| formula | case | method | enthalpy relative to the rocksalt structure [meV/atom] |
|---|---|---|---|
| B2 lithium fluoride | at 6 GPa | LAK | 313.5 |